Relaxed structures from a DFT study of Fe in place of Zn at the 180° domain wall on (21-30) in wurtzite ZnO

They can include metastable forms and reference structures, such as a clean host or a free molecule. Learned potentials proposed many of the starting structures, and made any amorphous part.

The defect with the wall at one place (FeO108Zn107, charge +1, net moment 5 μB), relaxed in r2SCAN+rVV10:
216
Lattice="10.3901 0 0 0 8.5351 0 -0.0003 3.0373 28.6637" pbc="T T T"
O 2.865 0.245 0.388
O 8.061 0.245 0.388
Zn 4.893 0.253 0.394
Zn 10.089 0.253 0.395
O 0.269 2.063 0.75
Zn 2.297 2.053 0.755
O 5.463 2.063 0.75
Zn 7.492 2.053 0.755
O 2.867 5.738 1.464
Zn 4.894 5.739 1.472
O 8.063 5.738 1.464
Zn 10.089 5.738 1.473
O 0.292 7.563 1.794
Zn 2.266 7.56 1.781
O 5.487 7.564 1.793
Zn 7.461 7.559 1.78
O 2.89 2.687 2.503
Zn 4.861 2.686 2.491
O 8.086 2.687 2.502
Zn 10.057 2.686 2.492
Zn 2.267 4.514 2.848
Zn 7.462 4.514 2.847
O 0.294 4.509 2.863
O 5.489 4.509 2.86
Zn 4.86 8.177 3.549
O 2.89 8.175 3.554
O 8.085 8.175 3.553
Zn 10.055 8.176 3.551
O 0.293 1.467 3.912
Zn 2.264 1.465 3.905
O 5.488 1.467 3.91
Zn 7.459 1.465 3.903
O 2.891 5.122 4.621
Zn 4.862 5.122 4.613
O 8.087 5.121 4.619
Zn 10.058 5.121 4.616
Zn 2.267 6.953 4.948
Zn 7.462 6.952 4.947
O 0.294 6.952 4.963
O 5.489 6.952 4.96
O 2.891 2.077 5.674
Zn 4.863 2.076 5.659
O 8.087 2.076 5.671
Zn 10.058 2.075 5.66
O 0.293 3.903 6.036
Zn 2.266 3.904 6.016
O 5.488 3.903 6.03
Zn 7.46 3.904 6.014
O 2.89 7.563 6.724
Zn 4.862 7.562 6.708
O 8.086 7.561 6.721
Zn 10.057 7.561 6.711
O 0.292 0.854 7.083
Zn 2.264 0.855 7.065
O 5.485 0.855 7.08
Zn 7.457 0.853 7.061
O 2.886 4.514 7.795
Zn 4.859 4.515 7.775
O 8.084 4.512 7.79
Zn 10.055 4.514 7.781
O 0.288 6.345 8.14
Zn 2.259 6.345 8.111
O 5.483 6.345 8.133
Zn 7.453 6.342 8.108
O 2.882 1.463 8.845
Zn 4.854 1.466 8.821
O 8.077 1.461 8.838
Zn 10.046 1.466 8.819
O 0.285 3.289 9.213
Zn 2.257 3.288 9.172
O 5.471 3.292 9.201
Zn 7.44 3.285 9.165
O 2.882 6.955 9.893
Zn 4.857 6.952 9.881
O 8.08 6.955 9.885
Zn 10.049 6.96 9.882
Zn 2.26 8.777 10.237
Zn 7.442 8.775 10.229
O 0.287 8.791 10.258
O 5.471 8.781 10.251
O 8.072 3.894 10.947
Zn 10.031 3.928 10.932
O 2.868 3.901 10.968
Zn 4.853 3.912 10.95
Zn 7.477 5.723 11.248
O 0.254 5.732 11.296
Zn 2.284 5.733 11.26
O 5.455 5.73 11.288
O 2.839 9.394 12.015
Zn 4.885 9.408 11.985
O 8.056 9.395 11.989
Zn 10.065 9.402 11.975
Zn 2.316 2.665 12.325
Zn 7.462 2.664 12.316
O 0.221 2.712 12.42
O 5.438 2.688 12.365
O 2.318 6.323 13.146
Zn 5.506 6.35 13.138
O 7.543 6.328 13.129
Zn 0.298 6.379 13.132
Zn 2.908 8.128 13.512
Zn 8.076 8.145 13.497
O 4.93 8.157 13.503
O 10.117 8.172 13.512
Fe 0.333 3.304 14.211
O 2.256 3.3 14.236
Zn 5.533 3.301 14.222
O 7.566 3.285 14.188
Zn 2.963 5.141 14.544
O 4.917 5.116 14.54
Zn 8.112 5.117 14.525
O 10.137 5.069 14.528
Zn 5.543 8.779 15.247
O 7.52 8.781 15.248
Zn 0.355 8.768 15.251
O 2.317 8.786 15.251
Zn 2.967 2.055 15.63
O 4.92 2.078 15.598
Zn 8.113 2.068 15.602
O 10.136 2.116 15.552
O 2.317 5.729 16.294
Zn 5.553 5.736 16.314
O 7.528 5.725 16.286
Zn 0.357 5.75 16.337
O 4.921 7.56 16.649
O 10.108 7.567 16.644
Zn 2.953 7.557 16.671
Zn 8.131 7.556 16.669
Zn 0.354 2.692 17.402
O 2.314 2.682 17.355
Zn 5.549 2.682 17.382
O 7.526 2.674 17.352
Zn 2.95 4.512 17.721
O 4.92 4.511 17.7
Zn 8.129 4.51 17.721
O 10.106 4.513 17.693
Zn 0.343 8.164 18.433
O 2.312 8.166 18.409
Zn 5.535 8.165 18.43
O 7.507 8.162 18.411
O 10.101 9.993 18.75
Zn 2.94 9.993 18.785
O 4.91 9.996 18.761
Zn 8.126 9.988 18.786
Zn 0.336 5.118 19.484
O 2.306 5.116 19.46
Zn 5.53 5.119 19.484
O 7.503 5.115 19.463
Zn 2.931 6.945 19.836
O 4.902 6.946 19.819
Zn 8.124 6.943 19.839
O 10.097 6.944 19.815
Zn 0.329 10.599 20.541
O 2.3 10.602 20.522
Zn 5.525 10.603 20.544
O 7.498 10.601 20.525
Zn 2.926 3.897 20.887
O 4.898 3.897 20.87
Zn 8.121 3.896 20.888
O 10.094 3.894 20.866
Zn 0.327 7.553 21.595
O 2.298 7.554 21.578
Zn 5.521 7.555 21.596
O 7.494 7.554 21.58
Zn 2.923 9.383 21.948
O 4.895 9.383 21.934
O 10.09 9.381 21.93
Zn 8.117 9.382 21.95
Zn 0.325 4.504 22.643
O 2.296 4.506 22.631
Zn 5.52 4.506 22.645
O 7.492 4.506 22.633
Zn 2.922 6.334 22.999
O 4.894 6.333 22.988
Zn 8.117 6.333 23
O 10.089 6.331 22.986
Zn 0.323 9.99 23.706
O 2.296 9.991 23.696
Zn 5.518 9.991 23.709
O 7.491 9.991 23.698
Zn 2.924 3.286 24.046
O 4.894 3.287 24.04
Zn 8.119 3.286 24.047
O 10.089 3.285 24.038
O 2.297 6.941 24.749
O 7.493 6.942 24.75
Zn 0.327 6.943 24.754
Zn 5.521 6.944 24.755
Zn 2.925 8.768 25.108
O 4.896 8.769 25.105
Zn 8.121 8.767 25.109
O 10.091 8.769 25.104
Zn 0.324 3.894 25.811
O 2.296 3.899 25.799
Zn 5.519 3.895 25.812
O 7.492 3.899 25.8
Zn 2.925 5.723 26.167
O 4.896 5.722 26.157
Zn 8.12 5.723 26.168
O 10.091 5.721 26.156
Zn 0.325 9.384 26.877
O 2.298 9.38 26.865
Zn 5.52 9.384 26.877
O 7.494 9.38 26.866
Zn 2.892 11.205 27.187
O 4.918 11.205 27.195
Zn 8.088 11.205 27.187
O 10.114 11.205 27.195
O 2.323 6.346 27.909
O 7.518 6.346 27.909
Zn 0.295 6.355 27.903
Zn 5.489 6.356 27.903
Zn 2.893 8.156 28.264
O 4.921 8.164 28.271
Zn 8.089 8.155 28.264
O 10.117 8.164 28.272

The defect with the wall at one place (FeO108Zn107, charge +1, net moment 5 μB), relaxed in r2SCAN+rVV10:
216
Lattice="10.3901 0 0 0 8.5351 0 -0.0003 3.0373 28.6637" pbc="T T T"
O 2.866 0.245 0.389
O 8.062 0.245 0.389
Zn 4.894 0.252 0.395
Zn 10.09 0.252 0.395
O 0.27 2.062 0.751
Zn 2.298 2.053 0.756
O 5.465 2.062 0.751
Zn 7.493 2.053 0.756
O 2.869 5.739 1.462
Zn 4.895 5.739 1.47
O 8.065 5.739 1.462
Zn 10.091 5.738 1.471
O 0.294 7.563 1.794
Zn 2.268 7.56 1.782
O 5.489 7.563 1.793
Zn 7.463 7.56 1.782
O 2.892 2.687 2.504
Zn 4.864 2.686 2.492
O 8.088 2.687 2.503
Zn 10.059 2.685 2.493
Zn 2.269 4.515 2.846
Zn 7.465 4.515 2.846
O 0.297 4.51 2.86
O 5.492 4.509 2.858
O 2.893 8.175 3.555
Zn 4.863 8.176 3.55
O 8.088 8.175 3.555
Zn 10.058 8.176 3.552
O 0.296 1.467 3.912
Zn 2.267 1.465 3.905
O 5.491 1.467 3.91
Zn 7.463 1.465 3.904
O 2.895 5.124 4.618
Zn 4.865 5.124 4.609
O 8.091 5.123 4.617
Zn 10.061 5.123 4.613
O 0.298 6.953 4.965
Zn 2.271 6.954 4.951
O 5.493 6.953 4.962
Zn 7.466 6.953 4.951
O 2.895 2.076 5.674
Zn 4.868 2.075 5.66
O 8.091 2.075 5.673
Zn 10.062 2.074 5.662
O 0.298 3.903 6.03
Zn 2.27 3.904 6.01
O 5.493 3.903 6.024
Zn 7.464 3.904 6.01
O 2.895 7.563 6.726
Zn 4.867 7.563 6.71
O 8.09 7.562 6.726
Zn 10.062 7.561 6.713
O 0.296 0.855 7.086
Zn 2.269 0.855 7.066
O 5.49 0.855 7.083
Zn 7.462 0.854 7.064
O 2.891 4.516 7.787
Zn 4.864 4.516 7.767
O 8.089 4.514 7.785
Zn 10.06 4.515 7.773
O 0.294 6.344 8.142
Zn 2.266 6.345 8.117
O 5.489 6.343 8.135
Zn 7.461 6.343 8.118
O 2.887 1.464 8.848
Zn 4.861 1.464 8.827
O 8.082 1.464 8.843
Zn 10.053 1.463 8.826
O 0.291 3.292 9.205
Zn 2.262 3.293 9.165
O 5.478 3.296 9.193
Zn 7.447 3.292 9.162
O 2.884 6.95 9.897
O 8.083 6.949 9.898
Zn 4.857 6.954 9.876
Zn 10.052 6.962 9.878
Zn 2.26 8.774 10.229
Zn 7.442 8.772 10.222
O 0.288 8.792 10.265
O 5.473 8.781 10.256
Zn 4.854 3.908 10.937
O 8.076 3.904 10.942
Zn 10.035 3.923 10.921
O 2.871 3.905 10.957
O 0.284 5.731 11.31
Zn 2.257 5.739 11.293
O 5.479 5.732 11.304
Zn 7.447 5.731 11.29
O 2.87 9.388 12.022
Zn 4.856 9.389 12.011
O 8.077 9.384 12.002
Zn 10.037 9.377 12.005
Zn 2.313 2.668 12.306
O 5.439 2.684 12.347
Zn 7.46 2.666 12.295
O 0.225 2.708 12.404
Zn 4.89 6.369 13.037
Zn 10.074 6.391 13.025
O 2.857 6.337 13.056
O 8.069 6.347 13.052
Zn 2.299 8.148 13.408
O 0.262 8.185 13.422
O 5.456 8.175 13.417
Zn 7.48 8.162 13.392
Fe 0.328 3.306 14.194
O 2.255 3.292 14.221
Zn 5.524 3.301 14.2
O 7.562 3.282 14.17
Zn 8.054 5.104 14.547
O 10.159 5.061 14.533
Zn 2.928 5.115 14.58
O 4.933 5.104 14.554
Zn 0.312 8.779 15.289
O 2.327 8.786 15.265
Zn 5.51 8.784 15.283
O 7.545 8.78 15.255
O 10.131 2.122 15.546
Zn 2.962 2.049 15.621
O 4.917 2.083 15.59
Zn 8.106 2.065 15.59
Zn 0.341 5.745 16.326
O 2.304 5.728 16.302
Zn 5.54 5.733 16.311
O 7.518 5.726 16.292
Zn 2.942 7.559 16.666
O 4.911 7.556 16.656
Zn 8.12 7.559 16.666
O 10.098 7.56 16.651
O 2.31 2.684 17.348
O 7.521 2.677 17.344
Zn 0.349 2.697 17.398
Zn 5.545 2.688 17.377
Zn 2.945 4.51 17.73
O 4.913 4.512 17.705
Zn 8.124 4.508 17.727
O 10.099 4.514 17.697
Zn 0.339 8.163 18.439
O 2.307 8.164 18.411
Zn 5.53 8.166 18.438
O 7.501 8.161 18.414
O 10.096 9.995 18.744
Zn 2.934 9.993 18.778
O 4.905 9.998 18.755
Zn 8.12 9.989 18.779
Zn 0.33 5.119 19.486
O 2.3 5.117 19.465
Zn 5.525 5.119 19.488
O 7.497 5.115 19.466
Zn 2.926 6.946 19.839
O 4.897 6.945 19.822
Zn 8.118 6.944 19.841
O 10.091 6.944 19.818
Zn 0.324 10.599 20.536
O 2.296 10.601 20.518
Zn 5.52 10.602 20.54
O 7.494 10.601 20.52
Zn 2.922 3.895 20.889
O 4.893 3.895 20.872
Zn 8.117 3.894 20.89
O 10.089 3.893 20.867
Zn 0.323 7.553 21.598
O 2.294 7.555 21.581
Zn 5.518 7.555 21.599
O 7.489 7.554 21.583
Zn 2.919 9.384 21.945
O 4.891 9.384 21.932
Zn 8.113 9.383 21.947
O 10.086 9.382 21.928
Zn 0.321 4.503 22.644
O 2.293 4.505 22.633
Zn 5.516 4.505 22.647
O 7.489 4.505 22.634
Zn 2.919 6.333 23
O 4.891 6.332 22.989
Zn 8.114 6.333 23.002
O 10.086 6.33 22.987
Zn 0.32 9.99 23.705
O 2.293 9.991 23.695
Zn 5.515 9.991 23.707
O 7.488 9.991 23.696
Zn 2.921 3.285 24.048
O 4.891 3.286 24.042
Zn 8.116 3.285 24.049
O 10.086 3.285 24.04
Zn 0.324 6.942 24.755
O 2.295 6.941 24.75
Zn 5.519 6.944 24.756
O 7.49 6.941 24.751
Zn 2.923 8.768 25.106
O 4.894 8.769 25.104
Zn 8.119 8.768 25.107
O 10.089 8.768 25.102
Zn 0.323 3.893 25.811
O 2.295 3.899 25.8
Zn 5.518 3.894 25.812
O 7.49 3.899 25.801
Zn 2.923 5.723 26.168
O 4.894 5.721 26.158
Zn 8.118 5.723 26.168
O 10.09 5.72 26.157
Zn 0.324 9.383 26.875
O 2.297 9.38 26.864
Zn 5.519 9.384 26.876
O 7.493 9.38 26.865
Zn 2.891 11.205 27.188
O 4.917 11.205 27.196
Zn 8.087 11.205 27.188
O 10.113 11.205 27.196
O 2.323 6.346 27.91
O 7.517 6.346 27.91
Zn 0.295 6.355 27.904
Zn 5.489 6.355 27.904
Zn 2.893 8.157 28.262
O 4.921 8.164 28.27
Zn 8.088 8.156 28.263
O 10.117 8.163 28.27

The defect with the wall at one place (FeO108Zn107, charge +1, net moment 5 μB), relaxed in r2SCAN+rVV10:
216
Lattice="10.3901 0 0 0 8.5351 0 -0.0003 3.0373 28.6637" pbc="T T T"
O 2.869 0.244 0.392
O 8.064 0.244 0.392
Zn 4.897 0.252 0.4
Zn 10.092 0.252 0.4
O 0.272 2.063 0.753
Zn 2.3 2.052 0.757
O 5.467 2.063 0.753
Zn 7.495 2.053 0.758
O 2.87 5.738 1.466
Zn 4.896 5.738 1.475
O 8.066 5.738 1.466
Zn 10.092 5.738 1.475
O 0.295 7.563 1.799
Zn 2.269 7.559 1.784
O 5.491 7.563 1.798
Zn 7.465 7.559 1.785
O 2.893 2.686 2.504
Zn 4.864 2.686 2.494
O 8.088 2.687 2.505
Zn 10.059 2.685 2.494
Zn 2.27 4.513 2.849
Zn 7.465 4.514 2.85
O 0.297 4.509 2.865
O 5.492 4.509 2.863
O 2.892 8.173 3.558
Zn 4.863 8.175 3.555
O 8.087 8.174 3.558
Zn 10.057 8.174 3.556
O 0.295 1.466 3.913
Zn 2.266 1.464 3.904
O 5.491 1.466 3.912
Zn 7.462 1.465 3.906
O 2.894 5.121 4.621
Zn 4.864 5.122 4.615
O 8.089 5.122 4.622
Zn 10.059 5.121 4.617
O 0.296 6.951 4.969
Zn 2.27 6.951 4.953
O 5.492 6.951 4.967
Zn 7.465 6.952 4.955
O 2.894 2.075 5.672
Zn 4.866 2.075 5.661
O 8.089 2.077 5.674
Zn 10.06 2.074 5.662
O 0.296 3.901 6.035
Zn 2.268 3.903 6.015
O 5.491 3.903 6.032
Zn 7.463 3.905 6.017
O 2.893 7.559 6.729
Zn 4.865 7.56 6.716
O 8.088 7.561 6.73
Zn 10.06 7.558 6.717
O 0.294 0.853 7.083
Zn 2.267 0.852 7.061
O 5.489 0.854 7.081
Zn 7.46 0.854 7.064
O 2.889 4.512 7.792
Zn 4.862 4.515 7.776
O 8.087 4.515 7.793
Zn 10.058 4.513 7.778
O 0.291 6.342 8.148
Zn 2.265 6.341 8.121
O 5.487 6.343 8.143
Zn 7.459 6.345 8.123
O 2.886 1.462 8.838
Zn 4.858 1.464 8.823
O 8.08 1.467 8.841
Zn 10.05 1.462 8.821
O 0.288 3.288 9.211
Zn 2.262 3.288 9.174
O 5.478 3.292 9.203
Zn 7.448 3.293 9.174
O 2.881 6.948 9.903
Zn 4.855 6.954 9.886
O 8.081 6.954 9.904
Zn 10.053 6.955 9.889
Zn 2.258 8.777 10.222
Zn 7.444 8.78 10.222
O 0.285 8.791 10.259
O 5.476 8.784 10.253
Zn 4.84 3.907 10.939
Zn 10.037 3.922 10.924
O 2.864 3.891 10.962
O 8.076 3.901 10.958
O 0.281 5.73 11.322
Zn 2.254 5.726 11.288
O 5.467 5.729 11.312
Zn 7.434 5.73 11.279
O 2.87 9.393 12.003
Zn 4.847 9.388 12.002
O 8.078 9.401 12.003
Zn 10.041 9.367 11.999
Zn 7.422 2.676 12.325
O 0.251 2.703 12.43
Zn 2.268 2.675 12.358
O 5.47 2.686 12.372
O 2.868 6.329 13.071
Zn 4.849 6.346 13.068
O 8.083 6.332 13.056
Zn 10.049 6.364 13.062
O 0.263 8.172 13.411
Zn 2.301 8.161 13.386
O 5.454 8.166 13.4
Zn 7.473 8.157 13.364
O 2.825 3.287 14.124
Zn 4.862 3.317 14.105
O 8.134 3.32 14.085
Fe 10.061 3.321 14.117
Zn 7.461 5.141 14.448
O 0.233 5.072 14.47
Zn 2.334 5.115 14.477
O 5.454 5.118 14.469
O 7.546 8.78 15.23
Zn 0.322 8.781 15.272
O 2.333 8.768 15.253
Zn 5.501 8.784 15.26
Zn 2.924 2.03 15.643
Zn 8.066 2.038 15.631
O 4.948 2.067 15.61
O 10.163 2.112 15.569
O 2.322 5.731 16.316
Zn 5.508 5.737 16.348
O 7.537 5.727 16.305
Zn 0.32 5.758 16.37
Zn 8.122 7.554 16.649
O 10.1 7.575 16.648
Zn 2.949 7.554 16.66
O 4.919 7.562 16.652
O 7.52 2.687 17.348
Zn 0.358 2.696 17.397
O 2.316 2.678 17.364
Zn 5.538 2.685 17.375
Zn 2.942 4.508 17.724
O 4.911 4.509 17.717
Zn 8.128 4.52 17.726
O 10.102 4.509 17.708
Zn 0.347 8.172 18.438
O 2.315 8.165 18.408
Zn 5.539 8.171 18.435
O 7.51 8.168 18.402
Zn 2.946 9.988 18.791
O 4.916 9.999 18.766
Zn 8.128 9.991 18.785
O 10.101 9.999 18.752
Zn 0.34 5.12 19.497
O 2.308 5.116 19.467
Zn 5.532 5.12 19.498
O 7.503 5.118 19.471
Zn 2.933 6.946 19.835
O 4.905 6.949 19.819
Zn 8.125 6.95 19.833
O 10.099 6.948 19.815
Zn 0.333 10.601 20.542
O 2.304 10.602 20.526
Zn 5.529 10.604 20.548
O 7.502 10.604 20.524
Zn 2.929 3.897 20.892
O 4.901 3.897 20.879
Zn 8.125 3.898 20.894
O 10.097 3.894 20.874
Zn 0.331 7.555 21.596
O 2.302 7.555 21.58
Zn 5.526 7.557 21.598
O 7.498 7.556 21.579
O 4.899 9.384 21.938
Zn 8.122 9.384 21.95
O 10.094 9.383 21.932
Zn 2.927 9.383 21.951
O 2.301 4.506 22.637
O 7.496 4.507 22.638
Zn 0.33 4.505 22.65
Zn 5.524 4.506 22.653
Zn 2.927 6.335 23.001
O 4.899 6.335 22.99
Zn 8.121 6.336 23
O 10.094 6.333 22.988
Zn 0.328 9.99 23.709
O 2.3 9.991 23.699
Zn 5.523 9.992 23.712
O 7.496 9.992 23.699
O 4.899 3.286 24.046
O 10.094 3.285 24.044
Zn 2.928 3.286 24.051
Zn 8.124 3.287 24.052
Zn 0.331 6.944 24.756
O 2.302 6.942 24.751
Zn 5.527 6.945 24.758
O 7.498 6.943 24.751
Zn 2.93 8.768 25.111
O 4.9 8.77 25.109
Zn 8.126 8.768 25.11
O 10.096 8.769 25.106
Zn 0.329 3.894 25.816
O 2.301 3.899 25.803
Zn 5.524 3.895 25.817
O 7.496 3.899 25.804
Zn 2.929 5.723 26.169
O 4.9 5.722 26.159
Zn 8.124 5.724 26.169
O 10.096 5.722 26.158
Zn 0.329 9.384 26.88
O 2.302 9.38 26.868
Zn 5.525 9.384 26.881
O 7.498 9.38 26.868
Zn 2.897 11.204 27.191
O 4.923 11.205 27.201
Zn 8.092 11.205 27.191
O 10.118 11.205 27.2
O 2.327 6.346 27.911
O 7.522 6.345 27.912
Zn 0.299 6.356 27.905
Zn 5.494 6.356 27.906
Zn 2.897 8.156 28.265
O 4.925 8.164 28.274
Zn 8.092 8.155 28.266
O 10.12 8.164 28.274

The defect with the wall at one place (FeO108Zn107, charge +1, net moment 5 μB), relaxed in r2SCAN+rVV10:
216
Lattice="10.3901 0 0 0 8.5351 0 -0.0003 3.0373 28.6637" pbc="T T T"
O 2.87 0.244 0.39
O 8.065 0.244 0.391
Zn 4.898 0.252 0.397
Zn 10.093 0.252 0.398
O 0.273 2.062 0.754
Zn 2.301 2.052 0.757
O 5.468 2.062 0.754
Zn 7.496 2.052 0.759
O 2.872 5.738 1.466
Zn 4.898 5.738 1.475
O 8.067 5.737 1.468
Zn 10.093 5.738 1.476
O 0.296 7.563 1.797
Zn 2.27 7.559 1.783
O 5.492 7.563 1.797
Zn 7.466 7.559 1.784
O 2.894 2.686 2.505
Zn 4.865 2.686 2.494
O 8.089 2.687 2.507
Zn 10.06 2.686 2.494
Zn 2.271 4.513 2.849
O 0.298 4.509 2.866
O 5.493 4.509 2.864
Zn 7.466 4.514 2.852
O 2.894 8.175 3.556
Zn 4.864 8.177 3.553
O 8.088 8.175 3.558
Zn 10.058 8.176 3.554
O 0.296 1.467 3.915
Zn 2.268 1.464 3.905
O 5.492 1.467 3.914
Zn 7.463 1.465 3.908
O 2.895 5.122 4.622
Zn 4.866 5.123 4.616
O 8.09 5.122 4.625
Zn 10.061 5.122 4.617
O 0.298 6.952 4.967
Zn 2.271 6.953 4.951
O 5.493 6.953 4.965
Zn 7.466 6.954 4.955
O 2.896 2.076 5.673
Zn 4.868 2.076 5.663
O 8.09 2.077 5.677
Zn 10.062 2.075 5.663
O 0.298 3.903 6.037
Zn 2.27 3.904 6.016
O 5.493 3.904 6.033
Zn 7.465 3.905 6.021
O 2.895 7.562 6.726
Zn 4.868 7.563 6.713
O 8.09 7.564 6.729
Zn 10.062 7.561 6.714
O 0.296 0.855 7.086
Zn 2.27 0.854 7.064
O 5.491 0.856 7.084
Zn 7.463 0.856 7.069
O 2.892 4.514 7.792
Zn 4.865 4.515 7.777
O 8.089 4.514 7.798
Zn 10.06 4.514 7.779
O 0.294 6.344 8.144
Zn 2.267 6.344 8.116
O 5.49 6.345 8.138
Zn 7.461 6.346 8.121
O 2.889 1.465 8.841
Zn 4.862 1.467 8.826
O 8.082 1.468 8.849
Zn 10.053 1.465 8.823
O 0.291 3.291 9.213
Zn 2.266 3.291 9.175
O 5.482 3.296 9.206
Zn 7.452 3.295 9.182
O 2.885 6.953 9.895
Zn 4.858 6.957 9.879
O 8.084 6.956 9.901
Zn 10.054 6.959 9.881
Zn 2.263 8.78 10.227
Zn 7.449 8.781 10.234
O 0.288 8.793 10.262
O 5.479 8.785 10.256
Zn 4.847 3.908 10.947
Zn 10.041 3.924 10.928
O 2.869 3.898 10.962
O 8.079 3.902 10.97
O 0.284 5.736 11.314
Zn 2.258 5.735 11.28
O 5.473 5.735 11.305
Zn 7.44 5.737 11.28
O 2.868 9.392 12.008
Zn 4.845 9.392 11.999
O 8.077 9.393 12.017
Zn 10.037 9.371 11.995
Zn 2.268 2.676 12.346
Zn 7.421 2.671 12.328
O 0.252 2.707 12.431
O 5.47 2.687 12.375
Zn 10.047 6.362 13.049
O 2.873 6.341 13.058
Zn 4.852 6.346 13.057
O 8.083 6.339 13.057
O 0.289 8.174 13.422
Zn 2.267 8.17 13.416
O 5.472 8.172 13.417
Zn 7.44 8.165 13.415
O 2.859 3.287 14.123
Zn 4.841 3.299 14.134
O 8.142 3.291 14.121
Fe 10.045 3.306 14.132
O 0.237 5.065 14.448
Zn 7.46 5.134 14.435
Zn 2.336 5.126 14.452
O 5.454 5.116 14.454
O 2.846 8.786 15.17
Zn 4.887 8.802 15.164
O 8.072 8.796 15.152
Zn 10.089 8.803 15.161
Zn 7.466 2.046 15.53
O 0.241 2.133 15.482
Zn 2.338 2.061 15.541
O 5.456 2.082 15.523
O 2.319 5.72 16.297
Zn 5.503 5.741 16.329
O 7.535 5.723 16.293
Zn 0.314 5.754 16.345
Zn 2.905 7.529 16.692
O 4.926 7.55 16.665
Zn 8.094 7.536 16.678
O 10.132 7.562 16.656
Zn 0.315 2.699 17.429
O 2.317 2.678 17.374
Zn 5.505 2.692 17.409
O 7.532 2.684 17.366
Zn 2.934 4.504 17.715
O 4.902 4.514 17.706
Zn 8.12 4.508 17.713
O 10.098 4.516 17.698
Zn 0.337 8.166 18.432
O 2.305 8.163 18.417
Zn 5.53 8.168 18.427
O 7.503 8.166 18.408
Zn 2.934 9.987 18.786
O 4.902 9.994 18.77
Zn 8.12 9.994 18.778
O 10.095 9.99 18.761
Zn 0.334 5.124 19.491
O 2.304 5.116 19.46
Zn 5.53 5.124 19.489
O 7.5 5.119 19.462
Zn 2.932 6.941 19.843
O 4.902 6.949 19.822
Zn 8.121 6.945 19.838
O 10.094 6.947 19.819
Zn 0.33 10.599 20.549
O 2.3 10.6 20.527
O 7.498 10.6 20.526
Zn 5.527 10.602 20.551
Zn 2.925 3.896 20.885
O 4.897 3.897 20.871
Zn 8.119 3.896 20.885
O 10.093 3.894 20.867
Zn 0.327 7.553 21.598
O 2.299 7.553 21.583
Zn 5.523 7.555 21.599
O 7.495 7.554 21.582
O 4.896 9.382 21.939
O 10.091 9.38 21.936
Zn 2.924 9.382 21.951
Zn 8.119 9.383 21.951
Zn 0.327 4.503 22.645
O 2.298 4.505 22.632
Zn 5.522 4.505 22.647
O 7.494 4.505 22.633
Zn 2.924 6.332 23.002
O 4.896 6.332 22.991
Zn 8.119 6.332 23.001
O 10.091 6.33 22.989
Zn 0.326 9.989 23.712
O 2.299 9.99 23.701
Zn 5.521 9.99 23.713
O 7.494 9.99 23.701
Zn 2.926 3.285 24.047
O 4.897 3.286 24.043
Zn 8.122 3.286 24.048
O 10.093 3.285 24.041
Zn 0.33 6.941 24.757
O 2.301 6.94 24.752
Zn 5.526 6.943 24.758
O 7.497 6.94 24.752
Zn 2.929 8.766 25.111
O 4.9 8.768 25.109
Zn 8.125 8.766 25.111
O 10.095 8.767 25.108
Zn 0.328 3.893 25.813
O 2.301 3.898 25.801
Zn 5.524 3.894 25.814
O 7.496 3.898 25.802
Zn 2.929 5.721 26.17
O 4.9 5.721 26.16
Zn 8.124 5.722 26.17
O 10.095 5.72 26.159
Zn 0.328 9.382 26.881
O 2.302 9.379 26.869
Zn 5.525 9.383 26.881
O 7.498 9.379 26.869
Zn 2.897 11.204 27.189
O 4.923 11.204 27.198
Zn 8.092 11.204 27.19
O 10.118 11.204 27.198
O 2.327 6.345 27.912
O 7.522 6.344 27.912
Zn 0.299 6.355 27.906
Zn 5.494 6.355 27.906
Zn 2.898 8.155 28.266
O 4.925 8.163 28.275
Zn 8.092 8.155 28.267
O 10.12 8.162 28.275
